Simulation summary

ordered Sn0.2Si0.8C (Cm); PET-MAD-S 1.6 (machine-learned potential); elastic Debye temperature θ_D 885.8 K
TiSeTe, sheet, on the lattice of HfSeTe; r2SCAN meta-GGA; electron affinity χ 5.02 eV